First-principles data

Task: estimate the r2SCAN meta-GGA result for hexagonal Rh6ScGeP3 [#174].
Answer: volume 14.4 Å³/atom